First-principles data

Within r²SCAN, the (110) face of CoNiSi in Pnma (5.9 Å thick) is found to have a work function of 4.79 eV. The (100) surface of W3Si4 in I4/mmm (4.8 Å film) was studied in BLYP, where its work function equals 4.00 eV. Within GGA-PBEsol, the (001) surface of BaAsF in Cmcm (6.5 Å film) is found to have a work function of 3.34 eV. Within v2-sregTM, the (0001) surface of Fe2Co2Ge in R-3m (12.4 Å film) is found to have a work function of 4.20 eV. Within r²SCAN, the (11-20) face of Ru2CoAg in P3m1 (4.0 Å thick) (remark: doubtful) is found to have a work function of 4.24 eV. Within GGA-PBEsol, the (010) face of Ti4TaRu in C2/m (11.1 Å thick) is found to have a work function of 4.48 eV. The (110) surface of Hf2InB2 in Cmmm (12.1 Å film) was studied in r²SCAN+SOC, where its work function equals 3.69 eV. The (100) face of Y5Fe2 in C2/c (7.7 Å thick) was studied in GGA-PBEsol, where its work function equals 2.67 eV. The (010) face of W4Ni3 in Cm (5.3 Å thick) was studied in r²SCAN (remark: doubtful: the cells may differ in a second way, such as a distortion that only some of them made, so their differences needn't come from the stated change), where its work function equals 4.29 eV. Within r²SCAN, the (11-20) face of MoRhCo2 in P3m1 (8.0 Å thick) is found to have a work function of 4.27 eV. The (110) face of Fe8Zn in I4/mmm (11.9 Å thick) was studied in optPBE-vdW, where its work function equals 4.85 eV. Within HSE, the (110) face of PdNiIn2 in Fm-3m (9.0 Å thick) is found to have a work function of 4.50 eV.